Simulation summary

Within DFT (r2SCAN), cesium pentaborate (space group No. 62) is found to have a C44 of 99.5 GPa, a C55 of 26.7 GPa and a C66 of 35.0 GPa. Within r2SCAN+U, MgVSi2O6 (space group C2/c) is found to have a C11 of 203 GPa, a C12 of 102 GPa, a C13 of 89.7 GPa, a C22 of 206 GPa, a C23 of 80.4 GPa and a C33 of 235 GPa.